DFT results

r²SCAN+rVV10 run on non-crystalline Al2O3 carrying 7.2 fluorine atoms per nm² of surface, surface Al atom (bonded to F and 3 O, and to Cl of the adsorbate; 3.5 Å below the adsorbate-free surface's top heavy atom) beside intact adsorbed TaCl5, surface concentration Γ = 0.90 nm⁻² (remark: one small patch, and a learned potential made the glass; the surface is metastable, as it has a lower form; a bond of the surface opens) finished: internuclear distance of the aluminum-fluorine bond = 1.77 Å, shortest Al–O bond length = 1.79 Å, maximum Al–O bond length = 1.87 Å, Al–Cl bond length to the adsorbate = 2.31 Å